First-principles data

Formula & Theory & Conduction band step from the first layer to the second layer [eV] & Valence band step from the second layer to the first layer [eV] & Computed bandgap of the first layer [eV] & Computed bandgap of the second layer [eV] \\
\hline
interface of Zn$_{x}$Cd$_{1-x}$Se (x = 0.6875) with Zn$_{0.8125}$Cd$_{0.0625}$Mg$_{0.125}$Se, coherently strained to (001)-oriented Zn$_{0.75}$Cd$_{0.25}$Se & HSE06 + SOC & 0.265 & 0.106 & 1.91 & 2.28 \\